Computed values

Formula	Symmetry	Case	Method	Remark	Result
ZnCd7S8	Imm2	neutral vacant cadmium site (Va_Cd) (site 3 of 4), calculated in a cell of 32 atoms	PBEsol	-	calculated energy gap between occupied and unoccupied states 0.000 eV
Hf2SnSe6	-	sheet	r2SCAN+rVV10	-	calculated energy gap between occupied and unoccupied states 0.538 eV
TaY3O7	Cmcm	molybdenum substituting for tantalum (Mo_Ta), substitution level 1/4	RS-DDH	-	calculated energy gap between occupied and unoccupied states 2.742 eV; net magnetic moment of the simulation cell (spin only) 1 Bohr magnetons; largest atomic spin magnetic moment 0.611 Bohr magnetons
In5NAs4	I-4	-	BEEF-vdW	-	calculated energy gap between occupied and unoccupied states 0.000 eV
Cs4KCuO2Se	P4/mmm	neutral Cu-on-Se antisite, 36-atom cell	r2SCAN	-	calculated energy gap between occupied and unoccupied states 0.000 eV
Ga2AsSb	P1	tellurium substituting for antimony (Te_Sb) (site 3 of 4), substitution level 1/8	MS0	-	calculated energy gap between occupied and unoccupied states 0.000 eV
tetragonal SiS2	I-42d	Cr substituting for Si, 1 in 8	HSE06	-	calculated energy gap between occupied and unoccupied states 1.612 eV
thortveitite-type In2Ge2O7	C2/m	Bi substituting for Ge, 1 in 6	DD-RSH-CAM	-	calculated energy gap between occupied and unoccupied states 2.705 eV; net magnetic moment of the simulation cell (spin only) 1 Bohr magnetons; largest atomic spin magnetic moment 0.301 Bohr magnetons
Pb8Se3Te5	Pmm2	neutral vacant tellurium site (Va_Te) (site 3 of 3), calculated in a cell of 32 atoms	RS-DDH+SOC	-	calculated energy gap between occupied and unoccupied states 0.086 eV
MnCO3	P2/c	neutral vacant carbon site (Va_C), calculated in a cell of 40 atoms	PBEsol	not the ground state	calculated energy gap between occupied and unoccupied states 0.000 eV
Al2Ga5InP8	Pm	neutral phosphorus interstitial (P_i), calculated in a cell of 32 atoms	revTPSS	-	calculated energy gap between occupied and unoccupied states 0.000 eV
SnSi6	R3m	-	PBEsol	-	calculated energy gap between occupied and unoccupied states 0.000 eV
ScCu4In3O8	P2/m	P substituting for O (site 2 of 4), 1 in 16	r2SCAN+rVV10	-	calculated energy gap between occupied and unoccupied states 0.000 eV
CoMg7Ge6O21	P1	two solute atoms far from each other	PBEsol	-	calculated energy gap between occupied and unoccupied states 0.021 eV
BiRhBaO6	P312	-	SCAN0	-	calculated energy gap between occupied and unoccupied states 2.228 eV; largest atomic spin magnetic moment 1.170 Bohr magnetons
Ni2Pd2ScY11	Pm	two solute atoms far from each other	HSE06	-	calculated energy gap between occupied and unoccupied states 0.000 eV